Computed values

At the DFT-r2SCAN level, an O vacancy near the polar 4H-SiC/SiO2 interfaces (model 3) (0.6 Å into the amorphous SiO2 from interface 2, the C face, (000-1), of 4H-SiC against SiO2, at a site bonded to 1 C + 1 Si) (remark: one site in one model; one charge is only metastable; not converged with the cell's size; the same calculation in HSE06 missed its lab check) shows a transition level above valence band of 4H-SiC (+1/0) of -1.95 eV.